| crystal | symmetry | system | method | remark | result |
|---|---|---|---|---|---|
| Al4TeSe2S | - | two-dimensional (2D) nanosheet, +4% uniaxial strain in its plane, at right angles to a shortest lattice vector | GGA-PBEsol | - | mh* (harmonic average over directions) 0.231 m₀; strain energy per atom 9.501 meV per atom; σ2D (uniaxial, tensile positive) 2.504 N/m |
| ScInGa2O6 | R3 | +1.5% biaxial strain in the (0001) plane | GGA-PBE | doubtful | mh* (harmonic average over directions) 2.101 m₀ |
| MgCdZn8O10 | P3m1 | +2% uniaxial strain along [1-100] | GGA-PBEsol | doubtful: the gap is so narrow that the bands may be inverted | mh* (harmonic average over directions) 0.677 m₀ |
| ReO3-type AlF3 | - | +1% biaxial strain in the (001) plane | GGA-PBEsol | doubtful | mh* (harmonic average over directions) 2.295 m₀ |
| PbSrTi2O6 | Amm2 | - | GGA-PBEsol | doubtful | mh* (harmonic average over directions) 1.391 m₀ |
| ordered Si2.5Ge0.5N4 | Pm | -2.4% biaxial strain in the (100) plane, other dimensions held | GGA-PBEsol | - | mh* (harmonic average over directions) 1.094 m₀; strain energy per atom 23.11 meV per atom; average in-plane stress (σxx + σyy)/2 (tensile > 0) -14.79 GPa |
| InAlO3 | R3c | +0.5% biaxial strain in the (10-10) plane | GGA-PBE | doubtful | mh* (harmonic average over directions) 2.575 m₀ |
| Ga3AlIn2N6 | P31m | +3% uniaxial strain along [1-100], other dimensions held | PW91 | - | mh* (harmonic average over directions) 0.356 m₀ |
| HfWO5 | I4mm | - | revPBE | doubtful | mh* (harmonic average over directions) 1.628 m₀ |
| ZnGaAlO4 | Imma | - | GGA-PBE | doubtful | mh* (harmonic average over directions) 1.503 m₀ |
| Sn2GeSiO8 | Cmmm | -3% uniaxial strain along [010] | LDA | - | mh* (harmonic average over directions) 1.327 m₀ |
| Cs4BaBr6 | R-3c | +1.2% uniaxial strain along [11-20] | GGA-PBEsol | doubtful | mh* (harmonic average over directions) 1.711 m₀ |
| K2BaGeO4 | I-4 | at 6 GPa | WC | - | mh* (harmonic average over directions) 1.984 m₀ |
| BaPbZrHfO6 | Pmmm | - | GGA-PBE | doubtful | mh* (harmonic average over directions) 1.652 m₀ |
| Mg2Cd2ZnHgTe6 | C2 | -0.5% biaxial strain in the (100) plane | PBE+D3(BJ) | - | mh* (harmonic average over directions) 0.177 m₀ |
| ordered Cd0.5Zn0.5S | P3m1 | +1.5% biaxial strain in the (0001) plane | GGA-PBE | - | mh* (harmonic average over directions) 0.398 m₀; strain energy per atom 3.006 meV per atom; average in-plane stress (σxx + σyy)/2 (tensile > 0) 1.543 GPa |
| KYTi2O6 | P4/mmm | at 3 GPa | AM05 | - | mh* (harmonic average over directions) 1.401 m₀ |
| Sn2GeSiO6 | R3 | - | LDA | - | mh* (harmonic average over directions) 0.497 m₀ |
| alpha-CsPbI3 | Pm-3m | - | PW91 | - | mh* (harmonic average over directions) 0.159 m₀ |
| HfZrO4 | R-3m | at 3 GPa | AM05 | - | mh* (harmonic average over directions) 0.704 m₀ |
| Hg3Zn5S8 | Pm | +1% uniaxial strain along [010] | GGA-PBE | - | mh* (harmonic average over directions) 0.354 m₀ |
| MoSeTe | - | sheet, +2.4% biaxial strain in its plane | r²SCAN | doubtful | mh* (harmonic average over directions) 0.564 m₀ |
| ordered GeS0.25Se0.75 | P4/mmm | - | vdW-DF | - | mh* (harmonic average over directions) 0.085 m₀ |
| YInAlGaO6 | R3 | -0.5% biaxial strain in the (0001) plane | r²SCAN | doubtful | mh* (harmonic average over directions) 2.295 m₀ |